DFT results

(0001) face of wurtzite-structure ZnO after hydroxylation, carrying 5.6 OH bridges per nm², surface Zn atom (bonded to 3 O, and to N of the adsorbate; 1.1 Å below the adsorbate-free surface's top heavy atom) beside the adsorbed product of the step O-H* + Ga(NMe2)3 → O-Ga(NMe2)2* + HNMe2, coverage 0.92 per nm² by r²SCAN ΔSCF on r²SCAN+rVV10 geometries (remark: its lab check passed, but had no case like this; the slab has an unscreened polarization field; the product may have lower forms; less sure, as electrons probably drifted into a level that the hole pulls down) → final-state contribution to the Zn 2p3/2 core-level shift relative to the substrate peak 0.04 eV